SCAN predicts that a sheet of Sn2SSe3 has a computed bandgap energy of 1.0 eV.

SevenNet-0 (machine-learned potential) gives In6P5As (R3) a volume of 27 A^3/atom.